Calculated properties

MS1 predicts that a (110)-oriented CaY2Se4 surface (Imma) (5.8-Å-thick slab) has an E_vac − E_CBM of 2.93 eV. SOGGA predicts that the (11-20) surface of NaBeP (P63/mmc) (7.3 Å film) has an E_vac − E_CBM of 2.90 eV.